Simulation summary

| compound | symmetry | case | theory | δ(Sb) relative to InSb [mm/s] | eQV_zz(Sb) [mm/s] | principal component of the electric field gradient at the antimony site [×10²¹ V/m²] | antimony electric field gradient (EFG) asymmetry parameter |
|---|---|---|---|---|---|---|---|
| monoclinic Rh3Sb2Te2 | P21/c, No. 14 | 121Sb Mössbauer parameters | r²SCAN | -0.12 | -11.74 | 26.8 | 0.22 |
| trigonal BiTiSbO6 | P-31c, No. 163 | 121Sb Mössbauer parameters | r²SCAN | 8.06 | -1.21 | 2.77 | 0.00 |
| orthorhombic Sb (antimony) | Cmce, No. 64 | 121Sb Mössbauer parameters | r²SCAN+rVV10 | -2.52 | 5.89 | -13.4 | 0.00 |
| tetragonal Ni5Cu2Sb | I4/mmm, No. 139 | 121Sb Mössbauer parameters | r²SCAN | 3.29 | 0.64 | -1.45 | 0.00 |